Computed values

Compound & Symmetry & Method & Result \\
\hline
Na2YMnSe4 & #10 & r²SCAN & number of electrons in occupied 4d states per Y atom 1.8; number of electrons in occupied 3d states per Mn atom 5.2; occupied Mn 3d band centre relative to EF -3.33 eV; number of electrons in occupied 4p states per Se atom 4.9; occupied Se 4p band centre relative to EF -2.27 eV \\
KPu2F6 & #139 & r2SCAN+U & number of electrons in occupied 2p states per F atom 5.5; occupied F 2p band centre relative to EF -7.61 eV \\